First-principles data

4H-SiC (No. 186), pair made of a Si vacancy and a F substitutional on C, on the hexagonal site of Si and the quasi-cubic site of C, net spin 1 μB at charge -2 and 0 μB at charge -3, in a metastable form at charge -3 by HSE06 hybrid DFT (remark: such values missed their lab check) -> relaxation energy (charge -2, from the geometry of charge -3) 0.38 eV, Huang Rhys factor (charge -2, from the geometry of charge -3) 6.0, effective phonon energy (charge -2, along the -2/-3 configuration coordinate) 56 meV, relaxation energy (charge -3, from the geometry of charge -2) 0.43 eV, Huang Rhys factor (charge -3, from the geometry of charge -2) 6.6, effective phonon energy (charge -3, along the -2/-3 configuration coordinate) 59 meV
β-Si3N4 (P63/m), interstitial Rh, net spin 2 μB at charge +1 and 1 μB at charge 0 by HISS (remark: such values missed their lab check) -> relaxation energy (charge +1, from the geometry of charge 0) 0.85 eV, Huang Rhys factor (charge +1, from the geometry of charge 0) 13, effective phonon energy (charge +1, along the +1/0 configuration coordinate) 58 meV, relaxation energy (charge 0, from the geometry of charge +1) 0.82 eV, Huang Rhys factor (charge 0, from the geometry of charge +1) 13, effective phonon energy (charge 0, along the +1/0 configuration coordinate) 56 meV
monoclinic HfO<sub>2</sub>, pair made of an O vacancy and a Sn substitutional on Hf, on the O site with 3 Hf neighbours at a mean 2.08 Å, net spin 1 μB at charge -1 and 0 μB at charge -2 by HISS (remark: such values missed their lab check) -> relaxation energy (charge -1, from the geometry of charge -2) 0.82 eV, Huang Rhys factor (charge -1, from the geometry of charge -2) 21, effective phonon energy (charge -1, along the -1/-2 configuration coordinate) 32 meV, relaxation energy (charge -2, from the geometry of charge -1) 0.78 eV, Huang Rhys factor (charge -2, from the geometry of charge -1) 20, effective phonon energy (charge -2, along the -1/-2 configuration coordinate) 30 meV
Si, pair made of a vacancy and a substitutional Zn atom, net spin 1 μB at charge -1 and 2 μB at charge -2, in a metastable form at charge -2 by r2SCAN meta-GGA (remark: it has rearranged away from the named sites; the spin is unsure; one charge would lose its carrier to a band; such values missed their lab check) -> relaxation energy (charge -1, from the geometry of charge -2) 0.02 eV, Huang Rhys factor (charge -1, from the geometry of charge -2) 0.70, effective phonon energy (charge -1, along the -1/-2 configuration coordinate) 27 meV, relaxation energy (charge -2, from the geometry of charge -1) 0.02 eV, Huang Rhys factor (charge -2, from the geometry of charge -1) 0.75, effective phonon energy (charge -2, along the -1/-2 configuration coordinate) 28 meV
wurtzite GaN (P63mc), Li on Ga's site next to interstitial H, net spin 1 μB at charge 0 and 0 μB at charge -1 by HSE06 hybrid DFT (remark: from an extrapolated curve; such values missed their lab check) -> relaxation energy (charge 0, from the geometry of charge -1) 0.48 eV, Huang Rhys factor (charge 0, from the geometry of charge -1) 12
AlN, Hg substitutional on Al, net spin 1 μB at charge 0 and 0 μB at charge -1 by DD-r2SCAN (remark: such values missed their lab check) -> relaxation energy (charge 0, from the geometry of charge -1) 0.61 eV, Huang Rhys factor (charge 0, from the geometry of charge -1) 18, effective phonon energy (charge 0, along the 0/-1 configuration coordinate) 26 meV, relaxation energy (charge -1, from the geometry of charge 0) 0.66 eV, Huang Rhys factor (charge -1, from the geometry of charge 0) 18, effective phonon energy (charge -1, along the 0/-1 configuration coordinate) 28 meV
InGaZnO<sub>4</sub> (No. 10), Rh substitutional on Ga, with its cations ordered, net spin 1 μB at charge +1 and 2 μB at charge 0 by DD-r2SCAN (remark: such values missed their lab check) -> relaxation energy (charge +1, from the geometry of charge 0) 1.15 eV, Huang Rhys factor (charge +1, from the geometry of charge 0) 30, effective phonon energy (charge +1, along the +1/0 configuration coordinate) 33 meV, relaxation energy (charge 0, from the geometry of charge +1) 1.30 eV, Huang Rhys factor (charge 0, from the geometry of charge +1) 35, effective phonon energy (charge 0, along the +1/0 configuration coordinate) 33 meV
α-quartz SiO<sub>2</sub>, Mg substitutional on Si, net spin 1 μB at charge -1 and 0 μB at charge -2 by r2SCAN meta-GGA (remark: such values missed their lab check) -> relaxation energy (charge -1, from the geometry of charge -2) 0.64 eV, Huang Rhys factor (charge -1, from the geometry of charge -2) 11, effective phonon energy (charge -1, along the -1/-2 configuration coordinate) 36 meV, relaxation energy (charge -2, from the geometry of charge -1) 0.70 eV, Huang Rhys factor (charge -2, from the geometry of charge -1) 12, effective phonon energy (charge -2, along the -1/-2 configuration coordinate) 40 meV
alpha-Al<sub>2</sub>O<sub>3</sub> (No. 167), interstitial Ir, net spin 1 μB at charge 0 and 0 μB at charge -1, in a metastable form at charge 0 by HISS (remark: one charge is never the lowest (negative U); such values missed their lab check) -> relaxation energy (charge 0, from the geometry of charge -1) 1.94 eV, Huang Rhys factor (charge 0, from the geometry of charge -1) 73, effective phonon energy (charge 0, along the 0/-1 configuration coordinate) 22 meV, relaxation energy (charge -1, from the geometry of charge 0) 1.65 eV, Huang Rhys factor (charge -1, from the geometry of charge 0) 55, effective phonon energy (charge -1, along the 0/-1 configuration coordinate) 24 meV
HfZrO4 (Pc), Cu on Hf's site, net spin 3 μB at charge +2 and 4 μB at charge +1, in a metastable form at charge +2 by DD-r2SCAN (remark: the same atoms are lower as another defect; may be a broken-symmetry spin state; one charge is never the lowest (negative U); the spin is unsure; from an extrapolated curve; such values missed their lab check) -> relaxation energy (charge +2, from the geometry of charge +1) 1.12 eV, Huang Rhys factor (charge +2, from the geometry of charge +1) 35
diamond-cubic Ge (Fd-3m), Cu on Ge's site, net spin 2 μB at charge -1 and 1 μB at charge -2 by DD-r2SCAN (remark: the spin is unsure; depends on the cell's size; such values missed their lab check) -> relaxation energy (charge -1, from the geometry of charge -2) 0.04 eV, Huang Rhys factor (charge -1, from the geometry of charge -2) 4.4, effective phonon energy (charge -1, along the -1/-2 configuration coordinate) 8 meV, relaxation energy (charge -2, from the geometry of charge -1) 0.05 eV, Huang Rhys factor (charge -2, from the geometry of charge -1) 4.6, effective phonon energy (charge -2, along the -1/-2 configuration coordinate) 11 meV
monoclinic Ga<sub>2</sub>O<sub>3</sub>, W substitutional on Ga, on the Ga site with 6 O neighbours at a mean 2.00 Å, net spin 0 μB at charge +3 and 1 μB at charge +2 by HISS (remark: such values missed their lab check) -> relaxation energy (charge +3, from the geometry of charge +2) 1.22 eV, Huang Rhys factor (charge +3, from the geometry of charge +2) 28, effective phonon energy (charge +3, along the +3/+2 configuration coordinate) 38 meV, relaxation energy (charge +2, from the geometry of charge +3) 1.26 eV, Huang Rhys factor (charge +2, from the geometry of charge +3) 29, effective phonon energy (charge +2, along the +3/+2 configuration coordinate) 39 meV